First-principles data

low-density amorphous InGaZnO4 (5.24 g/cm³), Zn atom (with a share of the trapped electrons; neighbours O at 1.89 and 1.95 Å; nearest metal Zn at 2.56 Å; 1.77 Å from the defect) at an O vacancy with one H 3.7 Å away (charge -1; as H on metal; the missing O was bonded to 1 In and 2 Zn; the metals nearest to the vacant site are In at 1.7 Å, Zn at 1.8 Å, Zn at 1.9 Å, Zn at 2.5 Å and Zn at 3.2 Å) by LAK on r2SCAN geometries (remark: such values missed their lab check; a learned potential made the glass; metals trap two of the electrons, and in HSE06 such forms are almost never as stable as charge +1) → ⁶⁷Zn quadrupole coupling C_Q (eQV_zz/h) 47.0 MHz, quadrupolar asymmetry parameter ηQ 0.33
amorphous Ga-Zn oxide (Ga:Zn = 1:5), Zn atom (bonded to 4 O; 3.91 Å from the defect) at an O vacancy (charge 0; the missing O was bonded to 1 Ga and 3 Zn; nearest metals Zn at 1.5 Å, Zn at 1.6 Å, Zn at 1.6 Å, Ga at 2.6 Å and Zn at 3.2 Å) by r²SCAN (remark: such values missed their lab check; a learned potential made the glass) → ⁶⁷Zn quadrupole coupling C_Q (eQV_zz/h) -19.5 MHz, quadrupolar asymmetry parameter ηQ 0.23